| formula | space group | case | functional | remark | result | expt. |
|---|---|---|---|---|---|---|
| MnCo2 | Cmcm | (010) surface, 12.7 Å film | DFT-r2SCAN | doubtful | E_vac − EF 4.52 eV | - |
| full-Heusler AuBa2Sb(1 1 0) | - | 8.6-Å-thick slab | HISS | - | calculated Eg^dir 0.877 eV | - |
| Ta2NbV2C5(1 1 0) | I4/mmm | 8.7-Å-thick slab | r2SCAN+SOC | - | E_vac − EF 3.76 eV | - |
| ZrO2 | Pca21 | O-site H (4-fold site), 6.25% H doping | DFT-HSE06 | doubtful: a hybrid seldom loses a moment, so this one has probably kept a false state from its start | calculated largest energy gap near the Fermi level 4.452 eV; calculated HOMO-LUMO gap 0.000 eV; net spin magnetization integrated over the cell 0.000 μ_B; largest local spin magnetic moment μ_spin 0.000 μ_B | ZrO2 (phase not stated): band gap 5.8 eV (gate oxide) |
| Ti2Se3 | R-3c | - | SCAN+rVV10 | doubtful: it includes the strain energy of another functional's geometry | formation energy from the elements -1.27 eV atom⁻¹ | - |
| Al8PtNiCo4Ru2 | I4/mmm | - | PET-OMat-S (machine-learned potential) | - | volume 12.6 Å^3/atom | - |
| Cu6CaSi2 | P4/mmm | neutral antisite Ca on the Si sublattice, 36-atom simulation cell, with respect to the elemental phases | SevenNet-0 (machine-learned potential) | - | E_f 2.50 eV | - |
| Y2Co2Zn | P4/mbm | Cd substituting for Zn, 1 in 6 | DFT-PBEsol | doubtful: two programs disagree under PBEsol | net spin magnetization integrated over the cell 0.413 μ_B; largest local spin magnetic moment μ_spin 0.366 μ_B | - |